Simulation summary

At the derived from the filling of voids (a learned potential's choice of filling) level, perovskite O<sub>3</sub>VY (space group No. 62) shows a capacity on filling it with Li of 138 mAh/g.